{"formula": "cubic Hf₂₆Co", "sg": "#197", "xc": "r²SCAN", "calculated density [g cm⁻³]": 13.22, "energy relative to the most stable decomposition products [meV per atom]": 82, "DOS at the Fermi level [per eV per atom]": 0.82}
{"formula": "rhombohedral Ti₅V₇O₂₈", "sg": "#146", "xc": "r2SCAN+U", "calculated density [g cm⁻³]": 2.72, "energy relative to the most stable decomposition products [meV per atom]": 52, "DOS at the Fermi level [per eV per atom]": 0.16}
{"formula": "orthorhombic Mo₂N₃(021) surface", "sg": "#63", "xc": "GGA-PBEsol", "E_vac − E_F [eV]": 5.4}
{"formula": "CdBe3Te4", "sg": "P-43m", "xc": "r²SCAN", "shear modulus μ [GPa]": 29, "Young's modulus [GPa]": 74}
{"formula": "tetragonal diplatinum silicide", "xc": "r²SCAN", "shear modulus μ [GPa]": 75, "Young's modulus [GPa]": 203}
{"formula": "monoclinic GaAl₂N₃(010) surface", "sg": "#9", "xc": "r²SCAN", "IP [eV]": 5.8}
{"formula": "orthorhombic Ag₂Te₂O₇", "sg": "#74", "xc": "HSE06", "theoretical E_g^dir [eV]": 0.70}
{"formula": "cubic Ti₂FeCo₃Si₂(111) surface", "sg": "#224", "xc": "r²SCAN", "specific surface energy [J m⁻²]": 2.6}